Calculated properties

| formula | space group | system | functional | result |
|---|---|---|---|---|
| Ta5B2Ge | Fmmm, No. 69 | Hf atom occupying a Ta lattice site (HfTa) (4-fold site), 1/20 substitution | DFT-r2SCAN | substitution energy 0.99 eV |
| Pb7S3Se4 | C2/m, No. 12 | - | DFT-r2SCAN | cell parameter a 7.453 Å; b 4.306 Å; cell length c 24.75 Å |